{"compound": "Bi12GeO20", "space_group": "I23", "method": "HSEsol", "formation energy from the elements [eV/atom]": -1.25}
{"compound": "LaGdO2", "space_group": "I41/amd", "method": "r2SCAN meta-GGA", "formation energy from the elements [eV/atom]": -2.98}